When Na4LiI5 (R-3m) (+2% biaxial strain in the (11-20) plane, other dimensions held) is calculated with GGA-PBEsol, the hole mass (harmonic mean over directions) is 0.865 m_e, the energy relative to the unstrained cell is 3.025 meV/atom and the mean in-plane stress, positive in tension is 0.759 GPa.